At the HSE06+D3(BJ) level, Br substituting for S (site 1 of 7) in ordered Hf$_{0.5}$Zr$_{0.5}$S$_{1.75}$Se$_{0.25}$ (#156) (1 out of 28) (remark: doubtful) shows a calculated maximum gap around the Fermi energy of 0.743 eV, a total spin magnetic moment of the cell of 0.500 μB and a maximum atom-resolved spin moment of 0.062 μB. According to DFT-r2SCAN, S substituting for O in Ni$_{3}$Sb$_{4}$O$_{6}$F$_{6}$ (#217) (1 out of 12) (remark: not the ground state) has a total spin magnetic moment of the cell of 12 μB and a maximum atom-resolved spin moment of 1.760 μB. At the vdW-DF3-opt2 level, the AuBa$_{2}$Se(001) surface (#63) (11.8 Å slab) shows a near-Fermi-level density of states (DOS, window half-width ≈ 0.2 eV) of 0.676 states/eV per atom. At the DFT-PBEsol level, the Mo$_{4}$Zr(100) surface (#87) (14.3 Å slab) shows a calculated band gap E$_{g}$ of 0.00 eV. According to DFT (LDA), a neutral Ti-site vacancy (4-fold site) in Ti$_{6}$GeSi$_{2}$ (#157) (periodic cell with 54 atoms) has a near-Fermi-level density of states (DOS, window half-width ≈ 0.4 eV) of 0.813 states/eV per atom. According to r2SCAN+D3(BJ), the InMg$_{2}$NaSe$_{4}$(100) surface (#121) (6.2 Å slab) has an electron affinity (EA) of 3.72 eV. According to DFT-HSE06, a neutral Cu-on-Ag antisite defect in CuAgAsO$_{4}$ (#82) (vs. pure elements, 28 atoms/cell) (remark: doubtful: it includes the strain energy of another functional's geometry) has an energy of formation of 0.29 eV. According to r2SCAN+D3(BJ), Nb substituting for Ga in chalcopyrite GaAgSe$_{2}$ (1 out of 8) has a total spin magnetic moment of the cell of 1.972 μB and a maximum atom-resolved spin moment of 1.294 μB.